## bare w-ZnO(10-10), surface O atom (bonded to 4 Zn; level with the adsorbate-free surface's top heavy atom) beside reacted ClF3 (split into ClF2 (on O and Zn) and F (on Zn)), coverage 0.75 per nm²
HSE06 ΔSCF on r²SCAN+rVV10 geometries results
remark: its lab check passed, but had no case like this; other products may be lower
core-level O 1s binding energy (from the vacuum level of the adsorbate-free surface, calibrated to one measured line): 534.91 eV
core-level O 1s binding-energy shift (relative to the substrate's own line): -0.46 eV

## hydroxylated monoclinic HfO2 (-111) facet with 2.3 terminal OH and 2.3 μ-OH groups per nm², surface O atom (bonded to H and Hf, and to Si of the adsorbate; 0.2 Å above the adsorbate-free surface's top heavy atom) beside intact adsorbed SiCl2, coverage 0.76 per nm²
HSE06 ΔSCF on r²SCAN+rVV10 geometries results
remark: its lab check passed, but had no case like this; at best metastable, as a reacted form is lower
core-level O 1s binding energy (from the vacuum level of the adsorbate-free surface, calibrated to one measured line): 537.52 eV
core-level O 1s binding-energy shift (relative to the substrate's own line): 2.32 eV

## α-cristobalite SiO2(101) surface with 2.4 OSi(CH3)3 and 2.4 OH groups per nm², O atom (in a molecule with no bond to the surface; bonded to C; accepting 2 H bonds from O) of intact adsorbed 2,2,6,6-tetramethyl-3,5-heptanedione (enol), coverage 0.61 per nm²
PBEsol ΔSCF on r²SCAN+rVV10 geometries results
remark: its lab check passed, but had no case like this; one of several forms of this termination
core-level O 1s binding energy (from the vacuum level of the adsorbate-free surface, calibrated to one measured line): 537.05 eV
core-level O 1s binding-energy shift (relative to the substrate's own line): -0.17 eV

## amorphous Al2O3 with 7.2 OH per nm², surface O atom (bonded to 3 Al; accepting an H bond from O; 2.9 Å below the adsorbate-free surface's top heavy atom) beside intact adsorbed W(CO)6, coverage 0.90 per nm²
r²SCAN ΔSCF on r²SCAN+rVV10 geometries results
remark: its lab check passed, but had no case like this; one small patch, and a learned potential made the glass; the surface is metastable, as it has a lower form; a bond of the surface opens
core-level O 1s binding energy (from the vacuum level of the adsorbate-free surface, calibrated to one measured line): 535.79 eV
core-level O 1s binding-energy shift (relative to the substrate's own line): -0.24 eV
initial-state part of the O 1s shift (relative to the substrate's own line): -0.25 eV
final-state (screening) part of the O 1s shift (relative to the substrate's own line): 0.01 eV